First-principles data

Formula, Space group, Case, Theory, Remark, Result
gaseous SiMe2, -, name: dimethylsilicon, B2GP-PLYP-D3(BJ)//ωB97X-D3(BJ), not checked against measurements, VIE 8.11 eV; adiabatic ionisation energy 7.64 eV; E(neutral) − E(anion) with both at the neutral equilibrium geometry 0.27 eV; vertical detachment energy (VDE) of the anion 0.47 eV
AlRu, Pm-3m, "pulled along [111] under a steady isostatic pressure of 8 GPa, otherwise free to deform, stress and strain zeroed after pressurization", PBEsol, -, true stress σ at a tensile strain of 1% 3.59 GPa; true stress σ at a tensile strain of 2.5% 8.37 GPa; true stress σ at a tensile strain of 5% 15.0 GPa; true stress σ at a tensile strain of 7.5% 20.0 GPa; true stress σ at a tensile strain of 10% 23.7 GPa; true stress σ at a tensile strain of 12.5% 26.2 GPa
Ru(c-CH2CHCHCHCHCH)(CO)3* → Ru(CO)3* + c-CH2CHCHCHCHCH* on Ru(10-15), -, -, harmonic transition-state theory on rev-vdW-DF2, this method missed its lab check on barriers, "log10 of the forward rate constant in s⁻¹ at 200 °C 9.3; log10 of the forward rate constant in s⁻¹ at 300 °C 10.0; log10 of the forward rate constant in s⁻¹ at 400 °C 10.5; 300 °C reverse rate constant per site at unit coverages, log10(k/s⁻¹) 1.5"
"dried amorphous SiO2, with strained, exposed Si and 1.4 free OH per nm²", -, "C atom (in C6H15O3Si; bonded to 3 H and C; one of 3 alike) of reacted Si(OEt)4 (split into C6H15O3Si (on O) and C2H5O (on Si)), coverage 0.69 per nm²", PBEsol ΔSCF on r2SCAN+rVV10 geometries, "not checked against measurements; one small patch, and a learned potential made the glass; the surface is metastable, as it has a lower form; other products may be lower", core-level C 1s binding-energy shift (relative to C bonded to 3 H and C in gaseous Si(OEt)4) 0.19 eV
a free-standing (111) film of 2 cation layers cut from polar orthorhombic (Pca21) HfO2, -, "polar axis c, with 1 × (F⁻ added on the positive face and O replaced by F on the negative face) per 45 Å² cell", HSE06 on r2SCAN+rVV10 geometries, not checked against measurements, "E_surf (mean of both faces, relative to the crystal and free HF and H2O at 0 K) 0.75 J m⁻²; formation energy relative to bulk monoclinic P21/c and gas-phase HF and H2O at 0 K 601.3 meV per cation; bulk energy difference ΔE, parent phase minus monoclinic (P21/c) phase 72.4 meV per cation; surface charge-pair formation energy E_f with respect to the clean film (per pair, HF in, H2O out, favorable if negative) -2.636 eV; E_vac(P+ face) − E_vac(P− face) 0.68 eV; ionisation energy change ΔIE from the bare film (bulk band-edge reference, two-face average) 0.33 eV"
amorphous Al2O3 surface with an OH density of 7.2 nm⁻², -, "reaction [C5H7O2]* + Hf(NMe2)4 → NMe2* + [C5H7O2]Hf(NMe2)3* (Hf(NMe2)4 = tetrakis(dimethylamido)hafnium) at a full inhibitor layer of acetylacetone (enol) (bound by Hacac + OH* → C5H7O2* + H2O; 3.6 per nm²), less one molecule per cell,, at a gas pressure of 10 Pa, in a 1.11 nm² simulation cell", transition-state theory on ωB97M-V//r2SCAN+rVV10, not checked against measurements; an unconfirmed saddle; one patch of a glass that a learned potential made; the slab has a lower form; with estimated vibrations, "common logarithm of the forward reaction rate coefficient (per second, from the adsorbed state) at 250 °C -14.5"
adsorbate-free Si(001)-(2×1), -, "reaction SnH4(g) → SnH3* + H* (dissociative adsorption) at the two atoms of one dimer (bare Si and bare Si), 2.36 nm² supercell", transition-state theory on RPBE//r2SCAN+rVV10, r2SCAN+rVV10 missed its lab check on barriers; a barrierless path may exist, log10 of the reaction rate per free site in s⁻¹ from the gas at 1 Torr and 1000 °C 2.7
amorphous Si3N4 surface with 4.3 NH2 nm⁻² and 4.3 NH nm⁻², -, "tricarbonyl(1,3-cyclohexadiene)ruthenium adsorbed on a full inhibitor layer of butanal (bound by butanal → C4H8O*; 0.9 per nm²), at a gas pressure of 10 Pa, in a 1.16 nm² simulation cell", transition-state theory on optB88-vdW//r2SCAN+rVV10, not checked against measurements; one patch of a glass that a learned potential made; the slab has a lower form; with estimated vibrations, "log₁₀ of the equilibrium fractional surface coverage of the undissociated molecule at 250 °C, reactions excluded -5.4"
pristine Cu(111), -, "pentakis(dimethylamido)tantalum adsorbed, at a gas pressure of 10 Pa, in a 0.88 nm² simulation cell", transition-state theory on rev-vdW-DF2//r2SCAN+rVV10, this method missed its lab check on desorption; crowded by its periodic images, "log₁₀ of the equilibrium fractional surface coverage of the undissociated molecule at 250 °C, reactions excluded -4.5"
Al3Pt2, P-3m1, -, PBEsol, not checked against measurements, "(ρ₀λ)_a, constant mean free path 14.3 ×10⁻¹⁶ Ω m²; c-axis ρ₀λ figure of merit in the constant-mean-free-path approximation 27.5 ×10⁻¹⁶ Ω m²; product of bulk resistivity and electron mean free path, averaged over current directions, with constant mean free path 17.0 ×10⁻¹⁶ Ω m²"
"diamond(100)-(2×1), with one H on each dimer atom", -, surface C atom (bonded to 4 C; 0.8 Å below the surface's top heavy atom; one of 16 alike), r2SCAN ΔSCF on r2SCAN+rVV10 geometries, -, "C 1s CEBE (vs. vacuum, calibrated to one measured line) 288.33 eV; C 1s CLS relative to the substrate component 0.02 eV; initial-state term of ΔE_B(C 1s) relative to the substrate line -0.05 eV; final-state contribution to the C 1s core-level shift relative to the substrate peak 0.07 eV"
"dissociative electron ionisation of an isolated GeH(SiH3) molecule into Ge(SiH3)⁺, atomic hydrogen and 2 outgoing electrons", -, -, PBE0-D3(BJ)//ωB97X-D3(BJ), not checked against measurements, thermodynamic threshold (T = 0 K) 10.34 eV
dissociation step *CH2C → *CH2 + *C on the Si-terminated (111) facet of NiSi2, -, -, optB88-vdW//rev-vdW-DF2, the same calculation in rev-vdW-DF2 missed its lab check; the surface itself rearranges; a much lower path may exist, forward activation barrier from the adsorbed reactant 2.49 eV
Cl interstitial in amorphous InGaZnO4 (cooling rate 270 K/ps), -, "at a site where it rests at charge -1 as a chloride ion, with Cl bonded to Zn at 2.47 Å, Zn at 2.52 Å, Ga at 2.53 Å, Fermi level at the conduction band minimum, against ½Cl2", HSE06, a learned potential made the glass; not checked against measurements; one site in one model, charged-state formation energy (q = -1) -0.47 eV
wurtzite AlN, -, point defect Si_i, r2SCAN with HSE06 band edges, a lower state may be missing; an unsure finite-size correction; the host's gap may be too narrow, (0/+2) transition level above the valence band 3.81 eV; (0/+2) transition level below the conduction band 1.78 eV
Mg segregated at the Σ3 (112)[1-10] symmetric tilt grain boundary in fcc Rh, -, 1 solute atom per 0.71 nm², r²SCAN, only its sign was checked against measurements, "Rice-Wang ΔW_sep per solute, most favorable free-surface site on either side of the fracture (< 0 embrittling) -0.76 eV; work of separation with solute minus that without, per area (solute at the most stable site of either fracture surface) -0.17 J m⁻²"
"freestanding Hf0.5Zr0.5O2 membrane with (101) faces and 8 cation layers, derived from the polar oIII polymorph (Pca2_1)", -, "c-axis polarization, alternating hafnium and zirconium planes, uptake of 2 OH⁻ per 37 Å² on the positive face and as many H⁺ on the negative face", r2SCAN on r2SCAN+rVV10 geometries, not checked against measurements, "bulk energy difference ΔE, parent phase minus monoclinic (P21/c) phase 54.6 meV per cation"
amorphous indium zinc oxide with an atomic In:Zn ratio of 1:1, -, "In atom (bonded to 6 O; 3.33 Å from the defect) at interstitial H (charge -1; as a hydroxyl; nearest metals Zn at 2.7 Å, In at 2.7 Å, In at 2.8 Å, Zn at 2.8 Å and In at 3.0 Å)", LAK on r2SCAN geometries, "such values missed their lab check, which had only other elements; a learned potential made the glass; it may ionize in a larger cell; metals trap two of the electrons, and in HSE06 such forms are almost never as stable as charge +1; includes a lasting rearrangement of the glass", ¹¹⁵In quadrupolar coupling constant C_Q 250 MHz
antipolar orthorhombic Pbca Hf0.5Zr0.5O2 with a lanthanum cation fraction of 6.25% and a compensating oxygen-vacancy concentration of 1.56% of O sites, -, "epitaxially strained to the (001) plane of the polar phase at -1% biaxial strain, in its own lowest-energy orientation, single Hf15Zr15La2O63 SQS", r2SCAN+rVV10, -, volume per cation 33.65 Å3; mean of the two in-plane normal stresses (positive in tension) -2.9 GPa
"Mo(110)-(2×1)-O (θ = 1/2, 3-fold hollow sites)", -, "C atom (bonded to 3 H and C; C-C 1.52 Å; one of 2 alike) of intact adsorbed GaEt3, adsorbate coverage of 0.89 per nm²", r2SCAN ΔSCF on r2SCAN+rVV10 geometries, "its lab check passed, but had no case like this; at best metastable, as a reacted form is lower", carbon 1s electron binding energy below the Fermi level after calibration against a single experimental peak 283.79 eV
Si3Ge (space group P-4m2) in which As replaces 0.694% of the Si atoms (2.5×10²⁰ cm⁻³), -, "ordered alloy, periodic array of neutral dopants, site beside 2 Si and 2 Ge, at the undoped r2SCAN lattice, a competing form, moved to the site beside 4 Si, site symmetry -42m", r²SCAN, not checked against measurements, energy relative to the preferred form with site symmetry mm2 0.03 eV; average As nearest-neighbor distance 2.431 Å; displacement of the As atom from its ideal lattice site 0.00 Å
reaction MoO2ClI(g) + e⁻ → MoOClI⁺(g) + O⁻(g) + e⁻, -, -, r2SCAN-D4//ωB97X-D3(BJ), not checked against measurements, thermodynamic threshold (T = 0 K) 13.52 eV
In ad-cluster of 6 atoms on Al(111), -, before reaction with the surface, r2SCAN+rVV10, "this method missed its lab check; a larger cell may hold a lower, longer shape", energy of the heaped or upright form less the flat-lying form 0.57 eV
aqueous cleavage of the Al-N bond of [Al(OH)3-NH2]⁻ (a cluster model of AlN in an alkali) by HF with H3O⁺, -, "3 extra explicit H2O, [preassociated etchant] = 1 M, via initial coordination of the entering group to the metal", DLPNO-CCSD(T)/CBS//B3LYP-D4 plus ωB97M-V/SMD solvation, this method missed its lab check; includes the metal's uptake of water; the metal may hold too few waters, "relative Gibbs energy of the pre-reactive complex (25 °C, separated reactants as zero) -132.8 kJ/mol; Gibbs activation energy ΔG‡ of TS1 measured from the separate reactants (3 H transfers with formation of the Al-F bond, 25 °C) -111.9 kJ/mol; intermediate free energy referenced to the free reactants (bond not yet broken, entering group other than water bonded to the metal, 25 °C) -180.5 kJ/mol; ΔG_TS2 relative to the free reactants (Al-N breaking, T = 25 °C) -151.0 kJ/mol; G_rel of the product complex (25 °C, reference: infinitely separated reactants) -190.0 kJ/mol"
Si(001) with an overlayer of SiO2 (model 3), -, O atom (bonded to 1 Si at 1.53 Å; 0.0 Å from the defect's centre; 5.5 Å into the amorphous SiO2 from the interface) at an O dangling bond (backed by one Si) (charge -1; 5.5 Å into the amorphous SiO2 from the interface) in a stack, HSE06 ΔSCF, atoms' shifts narrowly missed their lab check; one small model of the interface, O 1s core-level shift relative to the same atom in the defect-free structure -5.24 eV
one Rh atom on free-standing 1L 1H-MoS2 with a 21.8°-misoriented 5-7 tilt boundary with Mo-Mo bonds, -, activated state for permeation through the membrane, r2SCAN+rVV10, the spin state depends on the k-mesh, Hirshfeld spin moment of Rh 0.15 Bohr magnetons; net magnetic moment (spin) 3 Bohr magnetons
CO* on Si-terminated tetragonal MoSi2(112), -, supercell area of 1.24 nm², r2SCAN+rVV10//rev-vdW-DF2, not checked against measurements; the surface itself rearranges; at best metastable in rev-vdW-DF2, "adsorption energy per adsorbate averaged over the adlayer, 11.3 per square nanometre, negative if bound -0.62 eV; adsorption energy per adsorbate averaged over the adlayer, 14.5 per square nanometre, negative if bound -0.42 eV"
ScAl, Pm-3m, 0.2 at.% excess Al, r2SCAN + transition-state theory with r2SCAN vibrations, this method missed its lab check on diffusion in compounds; a lower path may exist, "local Arrhenius slope −k_B ∂ln D/∂(1/T) at 300 °C for net-transport, non-tracer D of whole formula units 1.57 eV; lg(D/(cm²/s)) for net, non-tracer transport of entire formula units, T = 100 °C -27.6; lg(D/(cm²/s)) for net, non-tracer transport of entire formula units, T = 300 °C -20.0; lg(D/(cm²/s)) for net, non-tracer transport of entire formula units, T = 400 °C -17.9; D_0(formula unit), net transport, not tracer 8e-07 cm²/s; ΔV* for diffusion of whole formula units (net transport, not tracer) 1.11 atomic volumes"
diffusion of the Al self-interstitial along the coincidence interface of RhAl(110) with O-terminated α-quartz SiO2(0001), -, "coincidence-site match of 10:6 surface cells, θ = 0°, SiO2 strain 0.9%, -1.1%", RPBE, the same calculation in r2SCAN missed its lab check; an idealized interface; may depend on the cell's width, "energy barrier to migration along [001] 1.67 eV; energy barrier to migration along [1-10] 2.01 eV; migration barrier along the easiest direction, referenced to bulk 1.49 eV; migration barrier in the easiest direction minus the bulk's, plus the segregation energy -7.67 eV"
a-In–Ga–Zn–O with cation ratio In:Ga:Zn = 1:3:6, -, "Ga atom (neighbours O at 1.79, 1.79, 1.85 and 1.93 Å; nearest metal Zn at 2.84 Å), defect-free, melt-quenched sample 2", HSE06 ΔSCF on r2SCAN geometries, not checked against measurements; a learned potential made the glass, "Ga 2p chemical shift in binding energy, referenced to the average of all Ga sites in the defect-free film 0.04 eV"
amorphous TiO2 surface with an OH density of 4.1 nm⁻², -, "reaction O-H* + HfCl4 → O-HfCl3* + HCl at a full inhibitor layer of trimethoxy(propyl)silane (bound by Si(nPr)(OMe)3 + H* → SiC5H13O2* + CH4O; 2.0 per nm²), less one molecule per cell,, surface cell area 1.46 nm²", HSE06-D3(BJ)//r2SCAN+rVV10, not checked against measurements; an unconfirmed saddle; one patch of a glass that a learned potential made, "energy of the transition state with respect to the separated reactants -1.37 eV; E_TS − E_IS, with the adsorbed state as initial state (IS) 0.72 eV; shift of the transition-state energy by the inhibitor, inhibited less uninhibited surface, each at its best site 0.30 eV"
Ni_Ti defect 1.8 Å beneath the Si-terminated (111) surface of C54-TiSi2, -, lattice constants ordered a < b < c, BEEF-vdW on rescaled rev-vdW-DF2 geometries, the same calculation in rev-vdW-DF2 missed its lab check on pure metals; the clean surface is partly reconstructed, formation energy of substitutional Ni with respect to elemental solid Ti and ferromagnetic bulk Ni 1.60 eV; segregation energy E_seg with respect to the same type of site at a depth of 4.7 Å (negative if this site is favoured) -0.36 eV